Simulation summary

According to r²SCAN+rVV10 with HSE06 band edges, a H interstitial in ZnK4As2 (R-3m, no. 166) (remark: further charges may be stable) has a transition level above valence band (+1/-1) of 0.94 eV and a transition level below conduction band (+1/-1) of 0.49 eV.
At the r²SCAN with HSE06 band edges level, Be vacancy in Be2SnSiAs4 (I-4) (site 2c at 0 0.5 0.25) (remark: further charges may be stable) shows a transition level above valence band (+2/0) of 0.05 eV, a transition level below conduction band (+2/0) of 1.27 eV, a transition level above valence band (0/-2) of 0.38 eV and a transition level below conduction band (0/-2) of 0.93 eV.
At the DD-RSH-CAM level, O vacancy in LiHo3Ge2O8F2 (C2/c) (site 8f at 0.23 0.41 0.67) (remark: further charges may be stable; 4f levels left out) shows a transition level above valence band (+2/0) of 4.34 eV and a transition level below conduction band (+2/0) of 3.75 eV.
According to HSE06, a C dopant on a Sb site in AlGa2Sb3 (I-4m2, no. 119) (4f site at (0, 0.5, 0.58)) has a transition level above valence band (0/-1) of 0.02 eV and a transition level below conduction band (0/-1) of 1.16 eV.
According to r²SCAN with HSE06 band edges, a Co dopant on a Ta site in TaInSr2O6 (C2/m, no. 12) has a transition level above valence band (0/-1) of 1.70 eV, a transition level below conduction band (0/-1) of 4.02 eV, a transition level above valence band (-1/-2) of 2.57 eV, a transition level below conduction band (-1/-2) of 3.15 eV, a transition level above valence band (-2/-3) of 3.79 eV and a transition level below conduction band (-2/-3) of 1.93 eV.
According to r²SCAN with HSE06 band edges, an Au vacancy in Au2BaP4 (Fddd, no. 70) has a transition level above valence band (0/-1) of 0.08 eV and a transition level below conduction band (0/-1) of 0.60 eV.
At the r²SCAN with HSE06 band edges level, a Ru interstitial in 4H-SiC shows a transition level above valence band (+2/+1) of 2.20 eV, a transition level below conduction band (+2/+1) of 0.94 eV, a transition level above valence band (+1/0) of 2.22 eV, a transition level below conduction band (+1/0) of 0.92 eV, a transition level above valence band (0/-1) of 2.23 eV and a transition level below conduction band (0/-1) of 0.91 eV.
According to r²SCAN+rVV10 with HSE06 band edges, a Pr interstitial in PrCsS2 (R-3m, no. 166) (remark: 4f levels left out) has a transition level above valence band (+3/+2) of 2.11 eV, a transition level below conduction band (+3/+2) of 0.90 eV, a transition level above valence band (+2/+1) of 2.49 eV, a transition level below conduction band (+2/+1) of 0.52 eV, a transition level above valence band (+1/0) of 2.75 eV and a transition level below conduction band (+1/0) of 0.26 eV.